First-principles data

| Formula | Symmetry | System | Theory | Remark | Result |
|---|---|---|---|---|---|
| zircon-type LaO4V | - | Cd atom occupying a vanadium lattice site, 1 in 6 | DFT-PBEsol | doubtful | total spin moment per cell 2.996 μ_B; largest local spin magnetic moment μ_spin 0.474 μ_B |
| monoclinic Fe2S4V | Cm, No. 8 | - | DFT (r2SCAN) | doubtful: a missing or small moment may come from starting with too little spin, or none | volume 13.9 Å^3/atom |
| triclinic FeO5Ti2 | P-1, No. 2 | - | DFT-PBEsol | - | largest local spin magnetic moment μ_spin 3.382 μ_B |
| CsNaHgTe2 | I-4m2 | (100) surface, 11.9 Å film | HISS+SOC | - | electron affinity 3.32 eV |
| rhombohedral Fe2O3 | R-3c, No. 167 | F atom occupying an O lattice site, 16.7% F | hybrid DFT (HSE06) | doubtful: the cells may be in different spin or electronic states, so their differences needn't come from the stated change | total spin moment per cell 19 μ_B |
| ZnAlNO | Pca21 | (100) surface, 8.2 Å film | OFR2 | - | computed bandgap 1.84 eV |
| hexagonal MoN5Ta2W2 | P-6m2, No. 187 | neutral Mo-site vacancy, 40-atom cell, from the pure elements | PET-OMat-S (machine-learned potential) | - | E_f -1.51 eV |
| (11-20) rhombohedral SSc2Se surface | R3m, No. 160 | 5.5 Å film | WC | - | D(E) averaged from about 0.2 eV below to about 0.2 eV above EF 0.681 states/eV per atom |
| cubic Nb3W5 | Im-3m, No. 229 | neutral interstitial H atom, 32-atom cell, Nb-rich | r²SCAN+SOC | doubtful: it includes the strain energy of another functional's geometry | E_f 0.11 eV |
| orthorhombic BaPb6Pd2Sr | Amm2, No. 38 | - | MACE-MPA-0 (machine-learned potential) | - | formation enthalpy -0.40 eV per atom |
| orthorhombic AgBa2In7 | C222, No. 21 | Mg atom occupying an In lattice site (site 1 of 5), 1 in 21 | DFT (r2SCAN) | - | D(E) averaged from about 0.4 eV below to about 0.4 eV above EF 0.374 states/eV per atom |
| (11-20) trigonal INaO6Pd surface | P312, No. 149 | 10.3 Å film | WC | doubtful: it includes the strain energy of another functional's geometry | γ_surf 1.42 J/m2 |